Computed values

glassy InGaZnO4, In atom (with a share of the trapped electrons; neighbours O at 2.15, 2.15, 2.22, 2.23 and 2.50 Å; nearest metal In at 2.98 Å; 2.0 Å from the defect) at an O vacancy holding one H (charge -1; as H on metal; the missing O was bonded to 2 Ga and 1 Zn; nearest metals In at 2.0 Å, In at 2.1 Å, In at 2.4 Å, Ga at 2.8 Å and Ga at 3.5 Å) / r²SCAN (remark: such values missed their lab check, which had only other elements; a learned potential made the glass; it may ionize in a larger cell; metals trap two of the electrons, and in HSE06 such forms are almost never as stable as charge +1) / ¹¹⁵In NMR quadrupolar coupling parameter C_Q 159 MHz / asymmetry ηQ of the quadrupole coupling tensor 0.67